Calculated properties

When a (11-20)-oriented TiWN₂ surface in P3m1 (4.6 Å slab) is calculated with HSE06 (remark: doubtful: it includes the strain energy of another functional's geometry), the γ_surf is 1.26 J/m².
We ran HSE06 on a (110)-oriented Zr₄AuAg surface in P4/mmm (4.6 Å slab) (remark: doubtful: it includes the strain energy of another functional's geometry) and found that its γ_surf is 1.77 J/m².
We ran LDA on Zr₂VSe₆ in R-3 and found that its E_f is -1.14 eV per atom.
When a (100)-oriented CaMgIn surface in P4/nmm (4.4 Å slab) is calculated with HISS, the density of states N(E) averaged over approximately E_F ± 0.2 eV is 0.599 states/eV per atom.
We ran AM05 on ScAuAl in P-62c (remark: doubtful: it includes the strain energy of another functional's geometry) and found that its E_f is -0.77 eV per atom.
When Ba₄La₃YTe₈ in R-3m is calculated with PBEsol, the density of states N(E) averaged over approximately E_F ± 0.4 eV is 0.511 states/eV per atom.
When the point defect As_O (next to 3 Ca and 3 Mg) in Ca₂MgO₃ in P-3m1 (1 in every 12 substituted) is calculated with HSE06, the calculated largest eigenvalue gap in the neighborhood of the Fermi level is 2.411 eV, the calculated energy gap between occupied and unoccupied states is 0.884 eV, the net spin magnetization integrated over the cell is 1 μB and the largest local spin magnetic moment μ_spin is 0.393 μB.
When In₄P₂AsSb in P3m1 is calculated with PET-OMat-S+D3(BJ) (machine-learned potential), the compression modulus is 52 GPa.